Relaxed structures from a DFT study of interstitial Ti in MgZn7Se8 (F-43m)

They can include metastable forms and reference structures, such as a clean host or a free molecule. Learned potentials proposed many of the starting structures, and made any amorphous part.

A periodic cell (Mg4Se32TiZn28, charge +4), relaxed in r2SCAN:
65
Lattice="0 11.4043 0 -11.4043 0 0 0 0 11.4043" pbc="T T T"
Zn -8.565 2.869 0.01
Zn -2.855 8.569 0.017
Se -9.93 1.446 1.436
Se -7.189 4.289 1.434
Se -9.978 7.159 1.448
Se -4.281 7.201 1.438
Se -1.436 9.946 1.433
Se -7.163 9.975 1.446
Se -4.244 1.477 1.473
Se -1.48 4.248 1.476
Zn -8.573 0.009 2.859
Zn -11.182 2.856 2.867
Zn -5.969 2.854 2.862
Ti -2.858 2.859 2.856
Zn -8.57 5.722 2.85
Zn -2.875 5.955 2.874
Zn -5.729 8.568 2.851
Zn -0.019 8.568 2.851
Zn -2.868 11.17 2.864
Se -1.477 1.476 4.243
Se -4.242 4.239 4.241
Se -7.202 1.434 4.287
Se -9.92 4.279 4.269
Se -7.148 7.149 4.259
Se -1.439 7.201 4.28
Se -4.282 9.917 4.277
Se -9.972 9.968 4.257
Zn -8.571 2.861 5.721
Mg -11.38 5.734 5.721
Zn -8.563 8.556 5.728
Zn -2.856 8.569 5.724
Mg -5.73 11.381 5.729
Zn -2.865 2.854 5.968
Zn -5.953 5.952 5.95
Zn -11.154 11.151 5.964
Se -7.15 4.266 7.145
Se -4.261 7.15 7.144
Se -4.29 1.434 7.202
Se -9.975 1.453 7.154
Se -1.438 4.29 7.187
Se -9.941 7.175 7.172
Se -7.175 9.938 7.173
Se -1.449 9.975 7.159
Zn -2.862 0.008 8.571
Zn -5.728 2.862 8.568
Zn -0.014 2.869 8.561
Zn -8.563 5.728 8.56
Zn -2.855 5.724 8.566
Zn -11.383 8.555 8.564
Zn -5.729 8.557 8.559
Zn -8.563 11.381 8.559
Se -1.438 1.445 9.927
Se -4.274 4.28 9.916
Se -7.174 7.175 9.938
Se -9.942 9.942 9.94
Se -7.158 1.452 9.973
Se -9.968 4.263 9.965
Se -1.451 7.16 9.975
Se -4.26 9.968 9.97
Zn -2.871 2.857 11.175
Zn -11.156 5.962 11.153
Zn -5.964 11.153 11.154
Mg -5.723 5.735 11.379
Zn -8.567 8.554 11.381
Mg -11.379 11.393 11.378

A periodic cell (Mg4Se32TiZn28, charge +2, atomic moments summing to 1.7 μB), relaxed in r2SCAN:
65
Lattice="0 11.4043 0 -11.4043 0 0 0 0 11.4043" pbc="T T T"
Zn -5.741 0.032 0.03
Zn -8.549 2.815 0.029
Zn -2.876 2.833 0.007
Zn -0.05 5.717 0.033
Zn -2.83 8.537 0.038
Zn -8.598 8.581 0.011
Se -4.301 1.43 1.424
Se -1.449 4.269 1.417
Se -9.984 7.128 1.421
Se -4.267 7.165 1.45
Se -7.142 9.972 1.418
Se -9.965 1.463 1.455
Se -7.176 4.253 1.451
Se -1.473 9.96 1.455
Zn -8.547 0.036 2.811
Zn -2.876 0.008 2.835
Zn -5.737 2.829 2.824
Zn -0.035 2.838 2.84
Zn -8.601 5.663 2.837
Zn -2.84 5.724 2.813
Zn -0.054 8.537 2.813
Zn -5.679 8.589 2.832
Se -7.174 1.457 4.247
Se -9.972 4.231 4.234
Se -4.215 4.214 4.202
Se -1.478 7.164 4.243
Se -4.254 9.954 4.233
Se -10.075 10.07 4.182
Se -1.45 1.423 4.266
Se -7.142 7.137 4.288
Zn -8.743 8.668 5.487
Zn -5.587 5.55 5.556
Zn -0.053 0.033 5.717
Zn -8.605 2.827 5.663
Zn -2.842 2.817 5.72
Mg -0.021 5.69 5.679
Zn -2.869 8.575 5.665
Mg -5.71 11.392 5.685
Se -9.979 1.415 7.126
Se -7.135 4.29 7.121
Ti -7.158 7.132 7.134
Se -4.333 7.137 7.133
Se -9.93 7.177 7.147
Se -1.443 9.966 7.117
Se -4.272 1.452 7.153
Se -1.478 4.254 7.154
Se -7.169 9.854 7.153
Zn -2.827 0.038 8.521
Zn -0.046 2.823 8.526
Zn -5.682 2.818 8.591
Zn -2.866 5.663 8.581
Zn -0.045 8.575 8.585
Zn -8.596 11.384 8.57
Zn -8.718 5.522 8.678
Zn -5.515 8.687 8.737
Se -1.475 1.469 9.94
Se -4.261 4.232 9.949
Se -7.17 7.173 9.894
Se -9.971 9.939 9.944
Se -7.151 1.411 9.958
Se -1.449 7.121 9.968
Se -10.07 4.2 10.052
Se -4.194 10.077 10.059
Mg -0.02 0.013 11.399
Mg -5.704 5.691 11.399

A periodic cell (Mg4Se32TiZn28), relaxed in r2SCAN with forces of up to 0.13 eV/Å left:
65
Lattice="0 11.4043 0 -11.4043 0 0 0 0 11.4043" pbc="T T T"
Mg -11.388 0.04 0.034
Se -1.656 4.462 1.302
Se -7.209 4.262 1.382
Se -9.98 7.121 1.426
Se -4.351 7.29 1.357
Se -1.441 9.877 1.379
Se -7.169 9.996 1.393
Se -4.28 1.431 1.459
Se -9.918 1.49 1.476
Zn -5.868 2.859 2.817
Zn -8.513 5.723 2.828
Zn -3.025 5.882 2.777
Zn -5.814 8.553 2.827
Zn -2.945 11.127 2.766
Zn -8.578 11.399 2.831
Zn -0.029 8.52 2.852
Ti -2.289 2.747 3.143
Zn -11.229 2.877 3.078
Se -4.413 4.326 4.115
Se -1.506 7.144 4.224
Se -4.346 9.834 4.25
Se -7.168 1.409 4.253
Se -9.768 4.317 4.338
Se -7.126 7.119 4.281
Se -9.948 9.917 4.251
Se -1.646 0.861 4.472
Mg -5.589 0.073 5.721
Zn -8.492 2.817 5.744
Zn -2.512 3.137 5.655
Mg -11.402 5.695 5.672
Zn -5.739 5.703 5.737
Zn -8.514 8.547 5.714
Zn -2.868 8.528 5.713
Zn -11.295 11.202 5.813
Se -9.987 1.413 7.126
Se -4.132 1.621 7.084
Se -4.287 7.109 7.139
Se -9.946 7.188 7.145
Se -7.122 9.99 7.12
Se -7.12 4.266 7.155
Se -1.448 9.908 7.191
Se -1.355 4.378 7.332
Zn -2.876 0.075 8.486
Zn -5.678 2.812 8.512
Zn -8.583 5.709 8.528
Zn -5.725 8.571 8.527
Zn -8.543 11.377 8.537
Zn -11.392 2.823 8.599
Zn -2.88 5.739 8.625
Zn -11.401 8.52 8.589
Se -7.118 1.416 9.943
Se -4.32 4.263 9.914
Se -7.196 7.19 9.902
Se -9.961 9.968 9.943
Se -4.283 10.028 9.912
Se -1.477 1.462 9.968
Se -9.965 4.265 9.981
Se -1.422 7.13 10.005
Zn -2.929 2.883 11.316
Zn -2.869 8.585 11.314
Zn -8.553 2.819 11.37
Zn -11.365 5.708 11.384
Mg -5.748 5.732 11.364
Zn -8.586 8.556 11.378
Zn -5.739 11.371 11.357

A periodic cell (Mg4Se32TiZn28, atomic moments summing to 1.5 μB), relaxed in r2SCAN with forces of up to 0.15 eV/Å left:
65
Lattice="0 11.4043 0 -11.4043 0 0 0 0 11.4043" pbc="T T T"
Mg -11.387 0.014 0.017
Zn -2.846 2.814 0.021
Zn -8.548 2.874 0.016
Zn -0.011 5.668 0.033
Zn -2.817 8.549 0.041
Mg -5.585 5.633 0.065
Zn -8.57 8.504 0.11
Se -4.292 1.413 1.426
Se -1.44 4.252 1.449
Se -7.143 9.98 1.445
Se -9.937 1.471 1.463
Se -7.146 4.244 1.456
Se -10.031 7.103 1.467
Se -4.214 7.166 1.501
Se -1.439 9.959 1.45
Zn -5.699 2.874 2.824
Zn -8.553 5.676 2.829
Zn -0.048 8.544 2.828
Zn -2.851 11.393 2.825
Zn -8.564 0.013 2.874
Zn -0.019 2.827 2.869
Zn -2.847 5.677 2.888
Zn -5.73 8.534 2.863
Se -7.155 1.506 4.191
Se -9.941 4.232 4.232
Se -1.435 7.142 4.243
Se -4.224 9.919 4.218
Se -10.069 9.995 4.207
Se -1.457 1.419 4.274
Se -4.294 4.273 4.286
Se -7.14 7.093 4.274
Zn -8.609 8.577 5.536
Mg -5.586 0.117 5.58
Zn -8.563 2.822 5.687
Zn -2.85 2.869 5.701
Mg -11.385 5.685 5.689
Zn -5.692 5.706 5.743
Zn -2.841 8.519 5.679
Zn -0.035 11.398 5.7
Se -7.419 10.332 6.753
Se -10.062 1.479 7.107
Se -1.441 4.247 7.139
Se -7.143 4.253 7.122
Se -4.174 7.065 7.108
Se -1.464 9.984 7.116
Se -4.221 1.478 7.182
Se -9.964 7.182 7.195
Zn -8.604 0.139 8.526
Zn -0.044 2.865 8.548
Zn -2.822 5.657 8.549
Zn -5.523 8.602 8.52
Ti -8.019 8.659 8.462
Zn -2.834 0.019 8.586
Zn -5.73 2.831 8.566
Zn -8.572 5.58 8.602
Zn -0.157 8.531 8.57
Se -4.216 4.196 9.934
Se -9.98 9.907 9.927
Se -7.143 1.421 10.005
Se -1.433 1.46 9.959
Se -10.038 4.229 9.999
Se -1.45 7.078 10.02
Se -4.163 10.002 10.047
Se -7.308 6.895 10.202
Zn -5.693 11.363 11.396

A periodic cell (Mg4Se32TiZn28, charge -2), relaxed in r2SCAN with forces of up to 0.31 eV/Å left:
65
Lattice="0 11.4043 0 -11.4043 0 0 0 0 11.4043" pbc="T T T"
Mg -0.739 0.769 0.735
Se -9.666 1.258 1.315
Se -1.285 9.699 1.282
Se -7.203 4.313 1.425
Se -9.909 7.118 1.391
Se -4.32 7.208 1.425
Se -7.097 9.909 1.394
Se -4.621 1.487 1.481
Se -1.516 4.68 1.51
Ti -2.398 2.468 2.39
Zn -11.278 2.608 2.597
Zn -2.593 11.329 2.593
Zn -11.355 8.469 2.827
Zn -5.907 2.893 2.888
Zn -8.584 5.704 2.854
Zn -2.938 5.926 2.931
Zn -5.683 8.588 2.863
Zn -8.451 11.317 2.862
Se -4.145 9.986 4.142
Se -9.958 4.165 4.152
Se -7.198 1.431 4.316
Se -4.277 4.264 4.273
Se -7.116 7.125 4.266
Se -1.43 7.207 4.312
Se -9.963 9.951 4.263
Se -1.479 1.493 4.616
Mg -11.37 5.643 5.638
Mg -5.642 11.366 5.639
Zn -8.586 2.872 5.688
Zn -5.727 5.71 5.724
Zn -8.542 8.528 5.714
Zn -2.864 8.59 5.679
Zn -11.366 11.376 5.74
Zn -2.89 2.895 5.903
Se -9.907 1.407 7.106
Se -7.136 4.278 7.13
Se -9.937 7.125 7.139
Se -4.27 7.128 7.11
Se -7.133 9.934 7.13
Se -1.399 9.912 7.096
Se -4.32 1.434 7.194
Se -1.429 4.315 7.202
Zn -2.869 11.32 8.449
Zn -11.363 2.826 8.479
Zn -5.716 8.529 8.54
Zn -5.695 2.875 8.583
Zn -8.575 5.684 8.567
Zn -2.865 5.705 8.579
Zn -11.32 8.59 8.583
Zn -8.588 11.317 8.584
Se -1.314 1.256 9.658
Se -7.112 1.408 9.904
Se -7.144 7.124 9.931
Se -1.398 7.118 9.903
Se -9.989 4.24 9.987
Se -4.156 4.164 9.955
Se -9.999 10 9.995
Se -4.267 9.952 9.962
Zn -2.598 2.605 11.268
Zn -8.586 8.59 11.315
Zn -8.484 2.824 11.363
Mg -5.641 5.642 11.365
Zn -11.388 5.75 11.381
Zn -2.832 8.468 11.354
Zn -5.745 11.377 11.363

A periodic cell (Mg4Se32TiZn28, charge -1, atomic moments summing to 0.8 μB), relaxed in r2SCAN with forces of up to 0.16 eV/Å left:
65
Lattice="0 11.4043 0 -11.4043 0 0 0 0 11.4043" pbc="T T T"
Mg -0.781 0.741 0.752
Se -4.626 1.553 1.273
Se -1.292 9.678 1.281
Se -9.791 1.377 1.398
Se -7.206 4.306 1.414
Se -9.928 7.093 1.392
Se -4.297 7.181 1.431
Se -7.142 9.914 1.41
Se -1.473 4.505 1.514
Ti -2.521 2.39 2.492
Zn -2.617 11.264 2.603
Zn -11.249 2.755 2.764
Zn -5.873 2.889 2.836
Zn -8.533 5.735 2.842
Zn -11.348 8.461 2.834
Zn -2.882 5.888 2.895
Zn -5.676 8.588 2.853
Zn -8.497 11.362 2.85
Se -4.152 9.988 4.149
Se -9.9 4.248 4.212
Se -4.249 4.235 4.243
Se -7.166 1.437 4.273
Se -7.083 7.127 4.268
Se -1.429 7.194 4.303
Se -9.947 9.936 4.255
Se -1.261 1.572 4.589
Mg -5.652 11.367 5.644
Zn -8.57 2.827 5.693
Mg -11.364 5.688 5.688
Zn -5.722 5.676 5.717
Zn -8.521 8.524 5.709
Zn -2.86 8.588 5.677
Zn -11.33 11.296 5.775
Zn -2.83 2.891 5.856
Se -9.92 1.387 7.12
Se -4.275 1.443 7.148
Se -7.119 4.239 7.126
Se -4.274 7.125 7.083
Se -7.134 9.941 7.134
Se -1.407 9.908 7.129
Se -1.42 4.308 7.2
Se -9.92 7.157 7.166
Zn -11.364 2.819 8.49
Zn -8.543 5.68 8.541
Zn -2.853 5.727 8.535
Zn -5.713 8.523 8.522
Zn -2.869 11.344 8.466
Zn -5.684 2.828 8.577
Zn -11.313 8.589 8.625
Zn -8.599 11.301 8.589
Se -1.393 1.344 9.74
Se -7.136 1.391 9.912
Se -4.187 4.224 9.92
Se -7.164 7.15 9.923
Se -1.397 7.088 9.925
Se -4.264 9.938 9.945
Se -9.968 4.237 9.96
Se -10.029 10.041 10.03
Zn -2.738 2.696 11.254
Zn -2.844 8.455 11.341
Zn -8.623 8.588 11.311
Zn -5.798 11.296 11.32
Zn -8.505 2.821 11.36
Zn -11.365 5.708 11.364
Mg -5.68 5.675 11.359

A periodic cell (Mg4Se32TiZn28, charge -1, atomic moments summing to 2.1 μB), relaxed in r2SCAN with forces of up to 0.12 eV/Å left:
65
Lattice="0 11.4043 0 -11.4043 0 0 0 0 11.4043" pbc="T T T"
Zn -8.625 2.811 0.04
Mg -11.366 0.086 0.071
Se -1.697 4.46 1.08
Se -4.298 1.42 1.392
Se -7.159 4.249 1.392
Se -9.972 7.107 1.42
Se -4.311 7.223 1.426
Se -1.441 9.911 1.4
Se -7.182 10.01 1.401
Se -10.033 1.59 1.596
Zn -8.626 0.038 2.819
Zn -5.791 2.851 2.826
Zn -8.438 5.764 2.8
Zn -2.901 5.759 2.804
Zn -0.012 8.536 2.832
Zn -5.773 8.581 2.816
Zn -2.874 11.236 2.826
Ti -2.371 2.786 2.932
Zn -11.373 3.236 3.305
Se -7.148 1.408 4.237
Se -4.343 4.28 4.234
Se -1.468 7.144 4.215
Se -4.301 9.868 4.228
Se -7.095 7.165 4.278
Se -9.957 9.927 4.257
Se -9.596 4.397 4.41
Se -1.605 0.966 4.556
Mg -11.401 5.642 5.634
Zn -2.805 2.819 5.71
Zn -5.699 5.764 5.736
Zn -8.555 8.522 5.712
Zn -2.826 8.555 5.679
Mg -5.668 11.383 5.703
Zn -8.424 2.805 5.773
Zn -11.264 11.282 5.812
Se -9.924 1.426 7.148
Se -4.253 7.162 7.131
Se -4.27 1.464 7.185
Se -1.449 4.236 7.153
Se -7.087 4.303 7.156
Se -9.983 7.159 7.154
Se -7.171 9.947 7.151
Se -1.409 9.92 7.165
Zn -5.753 2.819 8.549
Zn -0.001 2.84 8.532
Zn -8.584 5.703 8.529
Zn -2.826 5.711 8.518
Zn -5.715 8.567 8.54
Zn -2.854 11.383 8.521
Zn -11.395 8.539 8.587
Zn -8.54 11.382 8.577
Se -4.32 4.281 9.829
Se -1.452 1.43 9.909
Se -1.432 7.134 9.948
Se -7.19 7.177 9.917
Se -7.164 1.432 9.996
Se -9.981 4.259 9.957
Se -9.969 9.974 9.972
Se -4.28 9.98 9.965
Zn -2.962 2.837 11.188
Zn -11.36 5.745 11.328
Zn -5.754 11.369 11.348
Mg -5.705 5.724 11.36
Zn -8.583 8.55 11.389
Zn -2.857 8.532 11.369

A periodic cell (Mg4Se32TiZn28, charge +1, atomic moments summing to 2.3 μB), relaxed in r2SCAN:
65
Lattice="0 11.4043 0 -11.4043 0 0 0 0 11.4043" pbc="T T T"
Zn -5.732 0.02 0.017
Mg -0.023 0.01 0
Zn -8.549 2.82 0.024
Zn -2.878 2.835 0.002
Zn -0.039 5.718 0.021
Zn -2.844 8.532 0.028
Zn -8.591 8.576 0.002
Se -4.293 1.419 1.425
Se -1.447 4.27 1.413
Se -9.987 7.126 1.42
Se -7.144 9.979 1.418
Se -9.965 1.462 1.456
Se -7.173 4.245 1.45
Se -4.269 7.17 1.463
Se -1.475 9.95 1.456
Zn -8.55 0.028 2.819
Zn -5.731 2.83 2.824
Zn -0.034 2.839 2.841
Zn -8.592 5.667 2.839
Zn -2.843 5.722 2.817
Zn -0.038 8.538 2.821
Zn -2.88 11.391 2.847
Zn -5.719 8.57 2.854
Se -7.174 1.461 4.237
Se -9.977 4.232 4.228
Se -4.221 4.217 4.208
Se -1.474 7.164 4.235
Se -4.267 9.944 4.24
Se -10.049 10.044 4.204
Se -1.448 1.415 4.261
Se -7.149 7.112 4.264
Zn -5.594 5.572 5.574
Zn -8.697 8.664 5.558
Mg -5.714 0.002 5.692
Zn -0.038 0.024 5.711
Zn -8.593 2.839 5.668
Zn -2.838 2.819 5.714
Mg -0.019 5.695 5.683
Zn -2.869 8.564 5.674
Se -9.987 1.423 7.123
Se -7.134 4.256 7.109
Ti -7.161 7.123 7.131
Se -4.285 7.12 7.123
Se -1.446 9.979 7.114
Se -4.262 1.461 7.154
Se -1.474 4.246 7.154
Se -9.976 7.17 7.155
Se -7.182 9.943 7.158
Zn -2.844 0.027 8.527
Zn -0.039 2.826 8.529
Zn -5.697 2.84 8.57
Zn -2.866 5.671 8.572
Zn -0.038 8.578 8.569
Zn -8.589 11.402 8.574
Zn -8.689 5.56 8.659
Zn -5.584 8.668 8.672
Se -1.478 1.464 9.939
Se -7.176 7.167 9.947
Se -9.974 9.95 9.948
Se -7.143 1.422 9.97
Se -10.05 4.213 10.033
Se -4.258 4.235 9.951
Se -1.444 7.124 9.971
Se -4.223 10.039 10.03
Mg -5.705 5.699 11.403

A periodic cell (Mg4Se32TiZn28, charge +3, atomic moments summing to 0.9 μB), relaxed in r2SCAN:
65
Lattice="0 11.4043 0 -11.4043 0 0 0 0 11.4043" pbc="T T T"
Zn -8.565 2.871 0.012
Zn -2.862 8.564 0.014
Se -9.928 1.447 1.44
Se -4.27 1.439 1.402
Se -7.182 4.28 1.446
Se -1.431 4.28 1.409
Se -9.981 7.154 1.442
Se -4.277 7.196 1.448
Se -1.44 9.94 1.437
Se -7.158 9.978 1.446
Zn -8.571 0.01 2.865
Zn -11.218 2.858 2.861
Zn -5.896 2.855 2.861
Ti -2.86 2.852 2.851
Zn -8.567 5.722 2.85
Zn -2.862 5.893 2.858
Zn -5.73 8.563 2.86
Zn -0.017 8.564 2.856
Zn -2.861 11.213 2.86
Se -7.195 1.448 4.278
Se -1.435 1.438 4.295
Se -9.921 4.278 4.266
Se -4.271 4.279 4.296
Se -7.149 7.145 4.27
Se -1.449 7.195 4.272
Se -4.276 9.924 4.271
Se -9.976 9.971 4.266
Zn -8.572 2.862 5.723
Mg -11.386 5.732 5.715
Zn -8.565 8.559 5.731
Zn -2.863 8.562 5.723
Mg -5.729 11.389 5.722
Zn -2.863 2.852 5.927
Zn -5.888 5.886 5.89
Zn -11.226 11.223 5.899
Se -7.151 4.273 7.147
Se -4.272 7.15 7.148
Se -9.977 1.449 7.155
Se -4.289 1.442 7.199
Se -1.442 4.286 7.185
Se -9.948 7.176 7.174
Se -7.176 9.946 7.173
Se -1.449 9.976 7.155
Zn -2.868 0.006 8.567
Zn -5.732 2.862 8.57
Zn -0.01 2.87 8.562
Zn -8.567 5.73 8.563
Zn -2.855 5.725 8.563
Zn -11.392 8.56 8.567
Zn -5.733 8.56 8.562
Zn -8.567 11.386 8.564
Se -1.435 1.44 9.92
Se -4.276 4.282 9.914
Se -7.176 7.175 9.943
Se -9.948 9.946 9.943
Se -7.157 1.448 9.977
Se -9.972 4.271 9.969
Se -1.447 7.157 9.976
Se -4.268 9.97 9.971
Zn -2.86 2.861 11.185
Zn -11.236 5.885 11.229
Zn -5.899 11.221 11.222
Mg -5.723 5.732 11.389
Zn -8.571 8.559 11.386
Mg -11.385 11.396 11.388

A periodic cell (Mg4Se32TiZn28, charge +4), relaxed in r2SCAN:
65
Lattice="0 11.4043 0 -11.4043 0 0 0 0 11.4043" pbc="T T T"
Se -9.93 1.425 1.419
Se -4.319 1.443 1.369
Se -7.194 4.21 1.43
Se -1.476 4.29 1.369
Se -10.03 7.123 1.38
Se -4.273 7.149 1.414
Se -1.46 9.922 1.396
Se -7.145 9.957 1.389
Zn -3.151 11.127 2.537
Zn -0.04 2.831 2.58
Zn -8.357 5.93 2.595
Zn -5.732 2.842 2.815
Zn -2.894 5.72 2.793
Zn -5.732 8.526 2.804
Zn -0.034 8.542 2.809
Zn -8.549 11.36 2.807
Se -7.167 1.429 4.182
Se -4.309 4.285 4.204
Se -1.521 7.186 4.167
Se -9.964 9.924 4.213
Se -4.289 9.916 4.226
Se -1.411 1.421 4.274
Se -10.034 4.165 4.277
Se -7.131 7.114 4.27
Mg -5.718 -0.001 5.669
Zn -8.341 2.829 5.69
Zn -3.107 2.825 5.652
Ti -0.016 2.777 5.669
Zn -5.714 5.671 5.666
Mg -0.014 5.962 5.669
Zn -8.558 8.53 5.677
Zn -2.885 8.537 5.659
Zn -0.021 11.094 5.679
Se -10.029 1.416 7.061
Se -1.4 4.165 7.054
Se -7.119 4.288 7.124
Se -4.307 7.12 7.064
Se -7.154 9.92 7.108
Se -1.48 9.919 7.136
Se -4.269 1.421 7.162
Se -9.909 7.179 7.175
Zn -5.719 2.832 8.522
Zn -5.72 8.527 8.531
Zn -0.005 8.527 8.531
Zn -8.524 5.724 8.556
Zn -2.896 11.356 8.553
Zn -3.099 5.935 8.747
Zn -0.003 2.828 8.76
Zn -8.301 11.129 8.796
Se -1.507 1.42 9.924
Se -4.252 4.204 9.904
Se -7.156 7.153 9.933
Se -9.983 9.914 9.939
Se -7.125 1.44 9.969
Se -9.959 4.293 9.956
Se -1.415 7.119 9.959
Se -4.303 9.951 9.951
Mg -0.014 -0.001 11.372
Zn -8.58 2.839 11.372
Zn -2.868 2.832 11.37
Mg -5.716 5.669 11.374
Zn -0.015 5.673 11.371
Zn -8.559 8.524 11.378
Zn -2.886 8.528 11.369
Zn -5.724 11.367 11.375

A periodic cell (Mg4Se32TiZn28, charge +3, atomic moments summing to 0.9 μB), relaxed in r2SCAN:
65
Lattice="0 11.4043 0 -11.4043 0 0 0 0 11.4043" pbc="T T T"
Zn -8.529 2.831 0.008
Zn -2.857 2.847 0.012
Zn -0.005 5.674 0
Zn -5.679 11.38 0.001
Se -4.259 1.389 1.422
Se -9.951 1.467 1.441
Se -1.423 4.262 1.417
Se -9.94 7.091 1.404
Se -4.232 7.138 1.448
Se -7.093 9.938 1.398
Se -1.456 9.941 1.432
Se -7.151 4.219 1.464
Zn -0.182 8.326 2.645
Zn -5.533 2.967 2.721
Zn -8.52 11.401 2.652
Zn -0.023 2.84 2.826
Zn -8.533 5.673 2.849
Zn -2.855 5.672 2.828
Zn -5.671 8.516 2.83
Zn -2.842 11.373 2.841
Se -9.96 4.238 4.207
Se -1.466 7.118 4.249
Se -4.212 9.903 4.204
Se -7.161 1.431 4.259
Se -1.444 1.43 4.252
Se -4.247 4.258 4.294
Se -7.09 7.089 4.252
Se -9.962 9.95 4.256
Zn -2.838 2.834 5.722
Zn -8.523 3.043 5.684
Mg -11.387 5.689 5.697
Zn -5.677 5.676 5.695
Zn -8.517 8.327 5.728
Zn -2.852 8.523 5.676
Ti -8.63 11.39 5.699
Mg -5.504 11.399 5.693
Zn -0.215 11.377 5.703
Se -9.968 1.433 7.13
Se -7.083 4.281 7.145
Se -1.456 4.251 7.148
Se -4.251 7.1 7.102
Se -1.451 9.926 7.145
Se -7.155 9.958 7.134
Se -4.208 1.476 7.195
Se -9.957 7.13 7.195
Zn -5.668 2.852 8.579
Zn -8.531 5.679 8.552
Zn -2.855 5.679 8.575
Zn -0.026 8.516 8.576
Zn -2.84 11.393 8.554
Zn -5.522 8.4 8.68
Zn -0.18 3.039 8.76
Zn -8.525 11.373 8.754
Se -7.155 7.154 9.924
Se -7.088 1.429 9.999
Se -1.468 1.434 9.962
Se -4.234 4.232 9.958
Se -9.936 4.274 9.995
Se -1.424 7.1 9.985
Se -9.956 9.901 9.956
Se -4.252 9.982 9.978
Mg -5.699 5.691 11.4
Zn -8.534 8.525 11.392
Zn -2.851 8.52 11.399
Mg -11.39 11.394 11.396

A periodic cell (Mg4Se32TiZn28, charge +3, atomic moments summing to 0.9 μB), relaxed in r2SCAN:
65
Lattice="0 11.4043 0 -11.4043 0 0 0 0 11.4043" pbc="T T T"
Zn -2.822 2.791 0.048
Zn -8.605 2.864 0.05
Mg -5.735 5.702 0.021
Zn -8.583 8.544 0.031
Zn -5.697 11.357 0.047
Mg -0.002 11.381 0.021
Zn -11.387 5.669 0.051
Zn -2.888 8.575 0.053
Se -4.299 1.435 1.445
Se -1.46 4.268 1.44
Se -9.995 7.115 1.439
Se -7.144 9.969 1.433
Se -9.952 1.444 1.469
Se -7.164 4.231 1.477
Se -4.255 7.133 1.475
Se -1.469 9.928 1.469
Zn -11.371 2.866 2.818
Zn -8.601 5.673 2.834
Zn -5.691 8.583 2.825
Zn -2.888 11.342 2.821
Zn -5.778 2.799 2.865
Zn -2.829 5.734 2.864
Zn -0.016 8.537 2.856
Zn -8.586 11.369 2.855
Se -1.333 1.315 4.179
Se -7.209 7.2 4.201
Se -7.187 1.423 4.255
Se -9.957 4.23 4.268
Se -1.463 7.147 4.258
Se -4.255 9.932 4.275
Se -9.995 9.953 4.282
Se -4.292 4.256 4.379
Zn -2.673 2.675 5.482
Zn -5.922 5.821 5.566
Zn -8.601 2.777 5.663
Mg -0.016 5.699 5.701
Zn -2.831 8.537 5.671
Zn -8.597 8.567 5.731
Zn -11.377 11.342 5.734
Mg -5.733 11.39 5.704
Se -10.005 1.426 7.143
Se -7.099 4.267 7.136
Se -4.296 7.011 7.142
Se -1.462 9.964 7.134
Se -4.24 1.57 7.157
Ti -4.271 4.222 7.163
Se -1.574 4.226 7.179
Se -9.962 7.137 7.17
Se -7.16 9.928 7.173
Zn -11.373 8.588 8.539
Zn -8.599 11.357 8.544
Zn -0.013 2.796 8.608
Zn -8.604 5.74 8.619
Zn -5.779 8.536 8.604
Zn -2.821 11.355 8.616
Zn -5.95 2.715 8.741
Zn -2.703 5.909 8.743
Se -4.239 4.247 9.86
Se -1.481 1.438 9.965
Se -10.006 4.261 9.975
Se -7.187 7.143 9.977
Se -9.949 9.934 9.959
Se -4.301 9.958 9.964
Se -7.232 1.324 10.084
Se -1.339 7.22 10.076

A periodic cell (Mg4Se32TiZn28, charge +1, atomic moments summing to 2.3 μB), relaxed in r2SCAN with forces of up to 0.13 eV/Å left:
65
Lattice="0 11.4043 0 -11.4043 0 0 0 0 11.4043" pbc="T T T"
Mg -11.249 0.166 0.139
Zn -3.01 8.442 0.087
Se -4.322 1.439 1.393
Se -7.155 4.288 1.438
Se -1.442 4.271 1.388
Se -10.009 7.13 1.388
Se -7.167 9.993 1.392
Se -1.463 9.992 1.38
Se -9.848 1.581 1.54
Se -4.322 7.107 1.496
Zn -2.893 0.034 2.8
Zn -5.73 2.872 2.83
Zn -8.579 5.715 2.822
Zn -2.851 5.669 2.837
Zn -5.757 8.582 2.834
Zn -0.018 8.564 2.798
Zn -8.527 0.011 2.88
Zn -0.025 2.897 2.868
Se -1.449 1.431 4.232
Se -7.153 1.483 4.245
Se -9.959 4.277 4.233
Se -4.296 4.288 4.249
Se -7.15 7.141 4.241
Se -1.485 7.182 4.188
Se -10.009 9.991 4.234
Se -4.253 9.953 4.19
Zn -2.844 2.885 5.643
Zn -8.563 8.58 5.638
Zn -0.024 0.013 5.662
Zn -8.58 2.863 5.673
Zn -5.738 5.702 5.667
Mg -0.049 5.708 5.656
Zn -2.906 8.527 5.654
Mg -5.724 11.382 5.666
Se -10.014 1.435 7.082
Se -4.317 1.542 7.071
Se -1.466 4.232 7.138
Se -7.155 4.285 7.097
Se -9.904 7.116 7.074
Se -4.308 7.118 7.089
Se -7.203 9.954 7.138
Se -1.47 9.972 7.075
Zn -3.024 0.137 8.426
Zn -11.334 8.429 8.388
Zn -8.601 0.03 8.507
Zn -0.013 2.833 8.523
Zn -5.756 2.882 8.539
Zn -8.569 5.671 8.544
Zn -2.898 5.671 8.492
Zn -5.75 8.527 8.49
Se -7.163 1.436 9.947
Se -4.253 4.228 9.919
Se -1.473 7.112 9.931
Se -7.21 7.179 9.91
Se -10.02 9.979 9.929
Se -4.336 9.977 9.937
Ti -1.489 9.955 9.92
Se -1.458 1.412 9.951
Se -10.007 4.271 9.955
Mg -5.731 5.708 11.336
Zn -5.748 0.026 11.389
Zn -2.885 2.835 11.399
Zn -8.524 2.911 11.377
Zn -0.019 5.7 11.379
Zn -8.601 8.559 11.384
